DFT results

1. C4H6I2N2Zn [Cmcm, No. 63], at 2 GPa: rVV10 (remark: without LO-TO splitting) highest phonon wavenumber at q = 0 (without LO–TO splitting) 3092 cm^-1
2. CoRh4Si2 [R-3m, No. 166]: MACE-MPA-0 (machine-learned potential) (remark: without LO-TO splitting) highest phonon wavenumber at q = 0 (without LO–TO splitting) 308 cm^-1
3. TiPb2O3F2 [P4/nmm, No. 129]: SevenNet-l3i5 (machine-learned potential) (remark: without LO-TO splitting) highest phonon wavenumber at q = 0 (without LO–TO splitting) 803 cm^-1
4. FeLi4As2 [Immm, No. 71]: LDA (remark: without LO-TO splitting) highest phonon wavenumber at q = 0 (without LO–TO splitting) 385 cm^-1
5. Nb2Pt2S7Te [Pm]: rVV10 (remark: without LO-TO splitting) highest phonon wavenumber at q = 0 (without LO–TO splitting) 375 cm^-1
6. HfV2SnS8 [P2/m]: rVV10 (remark: without LO-TO splitting) highest phonon wavenumber at q = 0 (without LO–TO splitting) 331 cm^-1
7. Cu2CoSc3 [P4/mmm, No. 123]: PET-OMat-S (machine-learned potential) (remark: without LO-TO splitting) highest phonon wavenumber at q = 0 (without LO–TO splitting) 262 cm^-1
8. Ni2B [P6_3/mmc, No. 194]: PBEsol (remark: without LO-TO splitting) highest phonon wavenumber at q = 0 (without LO–TO splitting) 683 cm^-1
9. TlAs2 [P6/mmm, No. 191]: MACE-MPA-0 (machine-learned potential) (remark: without LO-TO splitting) highest phonon wavenumber at q = 0 (without LO–TO splitting) 83 cm^-1
10. Al2Cr3HfC2 [P3m1, No. 156]: HSE06 (remark: without LO-TO splitting) highest phonon wavenumber at q = 0 (without LO–TO splitting) 710 cm^-1
11. IrSbSe [P21/c]: PET-MAD-S 1.6 (machine-learned potential) (remark: without LO-TO splitting) highest phonon wavenumber at q = 0 (without LO–TO splitting) 238 cm^-1
12. NiInCo4 [P-6m2, No. 187]: HSE06 (remark: doubtful; without LO-TO splitting) highest phonon wavenumber at q = 0 (without LO–TO splitting) 276 cm^-1
13. Al2Ru3Mn [P4/mmm, No. 123]: SevenNet-l3i5 (machine-learned potential) (remark: not the ground state; without LO-TO splitting) highest phonon wavenumber at q = 0 (without LO–TO splitting) 416 cm^-1
14. YLaGeN2O2 [P3m1, No. 156]: SevenNet-0 (machine-learned potential) (remark: without LO-TO splitting) highest phonon wavenumber at q = 0 (without LO–TO splitting) 885 cm^-1
15. Co2BiAsS2 [P21]: PBEsol (remark: without LO-TO splitting) highest phonon wavenumber at q = 0 (without LO–TO splitting) 382 cm^-1
16. Pb4Pt3RhLa2 [P-4m2, No. 115]: PET-OMAD-S (machine-learned potential) (remark: without LO-TO splitting) highest phonon wavenumber at q = 0 (without LO–TO splitting) 175 cm^-1